At the hybrid DFT (HSE06) level, a Cd–Mg defect pair (CdGa–MgGa) in zinc blende GaP (ground-state structure at each charge state q) (remark: a doubtful electronic state; a charge isn't stable at this strain; not checked against measurements) shows a defect level (0/-1) above E$_{v}$ with +2% biaxial strain in the (001) plane, in the energetically preferred orientation of -0.040 eV.